DFT-r2SCAN run on HfZr6In [P4/mmm] finished: bulk modulus K = 96 GPa
DFT-r2SCAN run on monoclinic Ag8Zn2Al [C2/m, monoclinic] finished: bulk modulus K = 106 GPa
r2SCAN+rVV10 run on orthorhombic Y4BTe3 [Cmmm, orthorhombic] finished: bulk modulus K = 68 GPa
DFT-r2SCAN run on rhombohedral Sc4Hf3TaN8 [R-3m, rhombohedral] finished: bulk modulus K = 252 GPa
r2SCAN+rVV10 run on ZrTiGe2Te2 [P4mm] finished: bulk modulus K = 50 GPa
r2SCAN+rVV10 run on monoclinic HgI3 [C2, monoclinic] finished: bulk modulus K = 11 GPa
DFT-r2SCAN run on triclinic Sr2Pt7O18 [P-1, triclinic] finished: bulk modulus K = 141 GPa
r2SCAN+rVV10 run on monoclinic Y6SbAs2Se3 [C2/m, monoclinic] finished: bulk modulus K = 79 GPa